{"formula": "bare Ru(0001)", "case": "reaction Hf(NMe2)4 → C8H23HfN4* + H* (by C-H scission; Hf(NMe2)4 = tetrakis(dimethylamido)hafnium) at a full inhibitor layer of trimethoxy(propyl)silane (bound by Si(nPr)(OMe)3 → SiC6H15O3* + ½ H2; 1.9 per nm²), 1.57 nm² cell, gas at 10 Pa", "xc": "transition-state theory on rev-vdW-DF2//r2SCAN+rVV10", "remark": "not checked against measurements; assumes that the H is carried off; with estimated vibrations", "log10(net TOF / s⁻¹) at 150 °C, without competing reactions": -15.6, "log10(net TOF / s⁻¹) at 250 °C, without competing reactions": -13.9, "log10(net TOF / s⁻¹) at 350 °C, without competing reactions": -12.7}
{"formula": "bond cleavage in gaseous RhF₅⁻ yielding RhF₄⁻ and a neutral F atom", "xc": "ωB97M-V//ωB97X-D3(BJ)", "remark": "not checked against measurements", "energy change on dissociation at 0 K [eV]": 2.31}
{"formula": "the gas-phase reaction LaCl2(OEt) → LaCl2 + OEt", "xc": "ωB97M-V//PBE0-D3(BJ)", "remark": "not checked against measurements", "bond dissociation enthalpy, ΔH_298 [kJ/mol]": 492.8, "free energy change ΔG for the reaction at 298 K, 1 bar [kJ/mol]": 443, "free energy change ΔG for the reaction at 500 K, 1 bar [kJ/mol]": 407, "free energy change ΔG for the reaction at 700 K, 1 bar [kJ/mol]": 370}
{"formula": "IrAl(110) slab with one Ru atom substituted at the Ir site 2.3 Å below its Al/Ir-terminated surface", "xc": "BEEF-vdW on rescaled rev-vdW-DF2 geometries", "remark": "the same calculation in rev-vdW-DF2 missed its lab check on pure metals", "E_f(Ru_Ir) with respect to solid Ru and Ir [eV]": 0.31, "ΔE_seg (this site minus the equivalent site at 4.4 Å depth) [eV]": 0.20}
{"formula": "gas-phase reaction e + CrO₂I₂ → CrO₂I + I⁺ + 2e", "xc": "CCSD(T)//ωB97X-D3(BJ)", "remark": "not checked against measurements; some of this molecule's thresholds have a large triples correction; includes a large, rough spin-orbit shift; spin-contaminated", "thermodynamic threshold energy at 0 K [eV]": 12.53}
{"formula": "InGaZnO₄", "sg": "P2/m", "case": "Al(Ga)–Oᵢ pair, Ga and Zn ordered in rows, charge +2, C1 symmetry, local vibrational mode: the 2nd highest of 5", "xc": "PBEsol at r2SCAN's lattice", "remark": "its lab check passed, but had no case like this", "harmonic vibrational frequency [cm⁻¹]": 758}
{"formula": "amorphous Si₃₆O₇₅H₆ cell representing SiO₂ with one OH per six silicon atoms", "case": "one CO molecule", "xc": "transition-state theory on r2SCAN on r2SCAN+rVV10 geometries", "remark": "not checked against measurements; the glass is a bond-switching model; uncertain by an order of magnitude or more; a real film may be far more permeable; in some cells one of the path's saddles is unconfirmed, so the barrier may be too low, or what the saddle joins is unconfirmed, or the top is approximate, as no saddle converged", "log10 permeability in mol/(m s Pa) at 25 °C (dilute-gas limit, median of 5 cells)": -30.3, "log10 permeability in mol/(m s Pa) at 200 °C (dilute-gas limit, median of 5 cells)": -24.6, "log10 permeability in mol/(m s Pa) at 400 °C (dilute-gas limit, median of 5 cells)": -21.6}
{"formula": "bare Pnma-NiSi(010) (shortest cell edge along b)", "case": "O atom (in C3H5O; bonded to C, and to Si of the surface; accepting an H bond from O) of reacted EtCOOH (split into C3H5O (on Ni and Si) and OH (on Si)), at a coverage of 0.89/nm²", "xc": "PBEsol ΔSCF on r2SCAN+rVV10 geometries", "remark": "its lab check passed, but had no case like this; the thin slab distorts; the surface is metastable, as it has a lower form; other products may be lower", "O 1s core-level binding energy relative to EF (calibrated against one experimental peak) [eV]": 531.57}
{"formula": "TaN", "sg": "Fm-3m", "case": "randomly placed Ta vacancies, 24% of Ta sites, equivalent to 12.0 per 100 total lattice sites", "xc": "GGA-PBEsol", "remark": "the perfect host distorts too", "shortest Ta–Ta distance [Å]": 2.77, "closest Ta···N contact [Å]": 1.83, "shortest N–N distance [Å]": 2.64}
{"formula": "scission of surface-bound CHCC into surface-bound CH and C2 on Mo(110)", "xc": "rev-vdW-DF2", "breaking C–C bond length in the transition state [Å]": 1.95, "TS imaginary mode frequency with a frozen slab (absolute value) [cm⁻¹]": 398, "net Bader charge of the adsorbate at the transition state [e]": -2.01, "zero-point energy contribution to the forward activation barrier [eV]": -0.05}
{"formula": "C₂H₄O₂S(aq)", "case": "singlet, protonated at carboxyl O and thiol S; ligand, in any protonation state: thioglycolate", "xc": "ωB97M-V/SMD//B3LYP-D4 with 12 explicit outer waters", "mean total intrinsic atomic orbital (IAO) charge of the outer-shell waters [e]": 0.00}
{"formula": "gas-phase reaction SnMe3(NiPr2) → SnHMe3 + iPrN=CMe2", "xc": "PBE0-D3(BJ)", "remark": "not checked against measurements", "ΔH‡_298K for a single step [kJ/mol]": 226.0, "entropy of activation at 298 K and 1 bar (one step) [J/(mol K)]": -9}
{"formula": "gas-phase dissociation GaH2(NEtMe)⁺ → GaH(NEtMe) + H⁺", "xc": "ωB97M-V//ωB97X-D3(BJ)", "remark": "not checked against measurements", "energy change on dissociation at 0 K [eV]": 9.16}
{"formula": "Zn(dmap) adsorbed on Ni(111)", "case": "dmap: 1-dimethylamino-2-propoxide", "xc": "RPBE//rev-vdW-DF2", "remark": "the same calculation in rev-vdW-DF2 missed its lab check", "ΔE_form, energy zero set by solid Zn and CH₄, H₂O, NH₃ and H₂ gases [eV]": 5.41}
{"formula": "the aqueous oxidation of the Si-Ge bond of SiH(SiH3)2-GeH3 (a cluster model of SiGe) by HO2⁻", "case": "3 further explicit waters, etchant at 1 mol/L, multistep oxidation", "xc": "r2SCAN-D4/SMD//B3LYP-D4", "remark": "this method missed its lab check", "G(reactant complex) − G(separated reactants) at 25 °C [kJ/mol]": 26.2, "ΔG‡(TS1) vs. separated reactants (Si–O formation, 25 °C) [kJ/mol]": 35.3, "G_rel of the intermediate (adduct, 25 °C, separated reactants as reference) [kJ/mol]": 14.1, "G(TS2) − G(separated reactants) at 25 °C (TS2: Ge–O formation, Si–Ge and O–O cleavage, H transfer) [kJ/mol]": 24.8, "Gibbs energy ΔG of the post-reactive complex relative to the reactants at infinite separation (25 °C) [kJ/mol]": -395.8}
{"formula": "MoSi2", "sg": "I4/mmm", "case": "off-center Ar on Mo's site", "xc": "r2SCAN + defect scattering theory", "remark": "not checked against measurements; only the initial slope, as a whole at.% may add far less; may not be converged with the cell's size", "average residual resistivity per at.% over crystal directions, dilute limit [μΩ cm per at.%]": 178, "Δρ0,a/c in the dilute limit [μΩ cm per at.%]": 248, "c-axis residual resistivity per atomic percent in the dilute limit [μΩ cm per at.%]": 38.1}